Calculated properties

| formula | symmetry | case | functional | result |
|---|---|---|---|---|
| CdH2F4 | Fddd | - | hybrid DFT (HSE06) | volume 11 Å³/atom |
| Y-Sc-Pd compound YScPd | P6̄2m, no. 189 | (101̄0) facet, 18.3 Å thin film | DFT (r2SCAN) | surface energy 1.3 J/m2 |
| GeSbSe | C2/m, no. 12 | nanosheet, 2-layer | HSE06+D3 | mean distance to the nearest neighbour 2.479 Å; height between the outermost atoms 9.141 Å; mean spacing of the layers 5.825 Å |
| (100) Al₄GaP₂As₃ surface | Imm2, no. 44 | 7.9 Å thin film | HSE12 | calculated band gap 2.1 eV |